[r2SCAN with HSE06 band edges] Si(100) with a Zr5Pb3 overlayer (remark: this method failed its lab check): Ec − EF at the interface = 0.26 eV, EF − Ev at the interface = 0.86 eV
[r2SCAN+rVV10 with HSE06 band edges] Ta(110)/KBr(001) interface: Ec − EF at the interface = 1.77 eV
[r2SCAN with HSE06 band edges] TiIr on Ge(110) (remark: this method failed its lab check): Ec − EF at the interface = 0.51 eV, EF − Ev at the interface = 0.14 eV
[r2SCAN with HSE06 band edges] β-Ga2O3(100) with a VZn3 overlayer (remark: this method failed its lab check): Ec − EF at the interface = 0.40 eV, EF − Ev at the interface = 3.78 eV
[r2SCAN with HSE06 band edges] AlGaN2(0001) with a Be5Au overlayer (remark: this method failed its lab check): Ec − EF at the interface = -0.11 eV, EF − Ev at the interface = 4.29 eV
[r2SCAN with HSE06 band edges] InGaP2(110) with an Er3Si5 overlayer (remark: this method failed a lab check: a barrier's change between two contacts on one III–V crystal; this method failed a lab check: a barrier's change between two nitrides or other such compounds on Si or Ge; 4f levels left out): Ec − EF at the interface = 0.52 eV, EF − Ev at the interface = 1.22 eV
[r2SCAN with HSE06 band edges] GaAs(110) with an Ir2Si overlayer (remark: this method failed its lab check): Ec − EF at the interface = 0.76 eV, EF − Ev at the interface = 0.47 eV
[r2SCAN+rVV10 with HSE06 band edges] P6_3/mmc Ti2GaN(10-10) on R-3m BaSiF6(11-20) (remark: this method failed a lab check: a barrier's change between two metals on one substrate): Ec − EF at the interface = 3.02 eV, EF − Ev at the interface = 7.30 eV
[r2SCAN+rVV10 with HSE06 band edges] Pd(111)/polar orthorhombic hafnia-structured ZrO2(110) interface: Ec − EF at the interface = 2.85 eV
[r2SCAN with HSE06 band edges] ZrGa on 4H-SiC(0001) (remark: this method failed its lab check): Ec − EF at the interface = 0.95 eV, EF − Ev at the interface = 2.19 eV
[r2SCAN+rVV10 with HSE06 band edges] Im-3m K(110) on F-43m GaSb(110) (remark: this method failed a lab check: a barrier's change between two metals on one substrate): Ec − EF at the interface = 0.34 eV, EF − Ev at the interface = 0.27 eV
[r2SCAN with HSE06 band edges] H-terminated diamond(100) with an AuCu overlayer (remark: this method failed its lab check): Ec − EF at the interface = 4.96 eV, EF − Ev at the interface = 0.34 eV
[r2SCAN+rVV10 with HSE06 band edges] Fm-3m Cu(110) on F-43m InP(110) (remark: this method failed a lab check: a barrier's change between two metals on one substrate): Ec − EF at the interface = 0.45 eV, EF − Ev at the interface = 0.93 eV; vs expt.: Cu on InP: Schottky barrier for electrons = 0.42 eV (single crystal, (110) face, n-type, clean UHV-cleaved surface, I-V), Schottky barrier for holes = 0.85 eV ((110) face, 300 K, p-type, chemically etched surface, I-V)
[r2SCAN+rVV10 with HSE06 band edges] monolayer MoSSe (S side down) on Os(0001) (remark: this method failed a lab check: a barrier's change between two contacts, against spectra): Ec − EF at the interface = 0.684 eV, EF − Ev at the interface = 1.263 eV
[r2SCAN with hybrid band edges] Si with an a-Hf0.7Ta0.3O2.15 overlayer (remark: a learned potential made the glass; this method failed its lab check): barrier height for electrons going from the semiconductor to the insulator = 1.02 eV, barrier height for holes going from the semiconductor to the insulator = 3.621 eV
[r2SCAN with HSE06 band edges] SiGe(100) with a WC overlayer (remark: this method failed its lab check): Ec − EF at the interface = 0.65 eV, EF − Ev at the interface = 0.38 eV
[r2SCAN+rVV10 with HSE06 band edges] In(101) on SiC(110) (zinc blende structure): Ec − EF at the interface = 0.63 eV; vs expt.: In on SiC (6H): Schottky barrier for electrons = 0.84 eV (300 K, n-type, I-V)
[r2SCAN+rVV10 with HSE06 band edges] P-62m Pd2Si(10-10) on Fm-3m ZrO2(111) (remark: this method failed a lab check: a barrier's change between two metals on one substrate): Ec − EF at the interface = 0.84 eV, EF − Ev at the interface = 4.16 eV
[r2SCAN+rVV10 with HSE06 band edges] R-3m HgIn(10-14) on I-4 ZnIn2Se4(100) (remark: this method failed a lab check: a barrier's change between two metals on one substrate): Ec − EF at the interface = 0.30 eV, EF − Ev at the interface = 1.52 eV
[r2SCAN with HSE06 band edges] GaN(10-10) with a Pd2As overlayer (remark: this method failed its lab check): Ec − EF at the interface = 1.56 eV, EF − Ev at the interface = 1.60 eV
[r2SCAN with HSE06 band edges] AlN(10-10) with a VPd3 overlayer (remark: this method failed its lab check): Ec − EF at the interface = 2.82 eV, EF − Ev at the interface = 2.79 eV
[r2SCAN+rVV10 with HSE06 band edges] Pm-3m MgAu(100) on Pnma BaBr2(100) (remark: this method failed a lab check: a barrier's change between two metals on one substrate): Ec − EF at the interface = 2.21 eV, EF − Ev at the interface = 2.99 eV
[r2SCAN with HSE06 band edges] BeTe(001) with a Ti2Cu3 overlayer (remark: this method failed its lab check): Ec − EF at the interface = 1.39 eV, EF − Ev at the interface = 1.02 eV
[r2SCAN+rVV10 with HSE06 band edges] 1L-MoSSe (Se side down) in contact with Ag(100) (remark: this method failed a lab check: a barrier's change between two contacts, against spectra): Ec − EF at the interface = 0.661 eV, EF − Ev at the interface = 1.287 eV